compound; space group; functional; remark; result
FePd₆Ga intermetallic; P4/mmm, no. 123; r2SCAN; -; "number of electrons in occupied 3d states per Fe atom 6.3; normalized first moment of the occupied Fe 3d projected density of states about EF -4.08 eV; number of electrons in occupied 4d states per Pd atom 9.3; normalized first moment of the occupied Pd 4d projected density of states about EF -2.84 eV; number of electrons in occupied 4s states per Ga atom 1.2; normalized first moment of the occupied Ga 4s projected density of states about EF -6.53 eV"
francium gold hydride (FrAuH₃); I4/mmm, no. 139; r2SCAN; -; formation enthalpy -0.23 eV atom⁻¹
Ta₂WBe₂ intermetallic; P4/mbm, no. 127; r2SCAN; -; "mean net atomic charge of Ta from Bader analysis 0.66 e; mean net atomic charge of W from Bader analysis -1.22 e; mean net atomic charge of Be from Bader analysis 0.36 e"
C14H21NO3; P21; r²SCAN+rVV10; -; energy offset between the first and second valence bands 0.10 eV
CrAl4; I4/m; r2SCAN; -; "ε′(633 nm) -4.6; imaginary permittivity ε″ at 633 nm 35"
LiBaAlP2; C2/m; HSE06; -; "calculated minimum direct band gap 1.55 eV; calculated band-gap energy (incl. SOC) 1.44 eV"
barium dysprosium osmium oxide (Ba₂DyOsO₆); Fm3̄m, no. 225; HSE06; 4f levels left out; calculated energy band gap 1.88 eV
ScAu4In; C2/m; r2SCAN; -; "elastic constant C44 46.9 GPa; elastic constant C55 31.8 GPa; elastic constant C66 45.9 GPa; elastic constant C15 12.9 GPa; elastic constant C25 -3.8 GPa; elastic constant C35 16.3 GPa"
cesium niobium chloride (CsNb₄Cl₁₁); Pmma, no. 51; r2SCAN; -; "electron effective mass along b 2.5 m_e; electron effective mass along [001] 3.5 m_e; electron effective mass along the a axis 12 m_e"
Ti3InO; Pm-3m; r2SCAN; -; DOS at EF 0.64 per eV per atom
Cu₄Au₅In intermetallic; P4/mmm, no. 123; r2SCAN; -; "number of electrons in occupied 3d states per Cu atom 9.8; normalized first moment of the occupied Cu 3d projected density of states about EF -2.52 eV; number of electrons in occupied 5d states per Au atom 9.7; normalized first moment of the occupied Au 5d projected density of states about EF -4.88 eV; number of electrons in occupied 5s states per In atom 1.2; normalized first moment of the occupied In 5s projected density of states about EF -6.26 eV"
Nb9O21(PO4); C2; HSE06; -; "calculated minimum direct band gap 3.89 eV; calculated band-gap energy (incl. SOC) 3.70 eV"